sodium mercury selenide NaHgSe [No. 12] by DFT (PBEsol) → isotropic shear modulus μ (Hill approximation) 4.25 GPa, E_Hill 11.58 GPa, VRH Poisson's ratio 0.362, longitudinal sound velocity v_l (polycrystalline) 1.795 km s⁻¹, v_t (polycrystal) 0.835 km s⁻¹
intermetallic Sr2PdLi [No. 123] by PET-MAD-S 1.6 (machine-learned potential) → isotropic shear modulus μ (Hill approximation) 11.94 GPa, E_Hill 30.55 GPa, C11 50.52 GPa, C12 14.45 GPa, C13 13.12 GPa, C33 31.29 GPa
lithium iron carbide LiFe3C [No. 221] by SevenNet-l3i5 (machine-learned potential) → isotropic shear modulus μ (Hill approximation) 18.13 GPa, E_Hill 52.18 GPa, C11 159.1 GPa, C12 134.1 GPa, C44 23.30 GPa, VRH Poisson's ratio 0.439
Cu2CdSiSSe3 [No. 8] by PET-OMat-S (machine-learned potential) → isotropic shear modulus μ (Hill approximation) 24.62 GPa, E_Hill 65.34 GPa, VRH Poisson's ratio 0.327, longitudinal sound velocity v_l (polycrystalline) 4.357 km s⁻¹, v_t (polycrystal) 2.210 km s⁻¹, elastic Debye temperature θ_D 262.8 K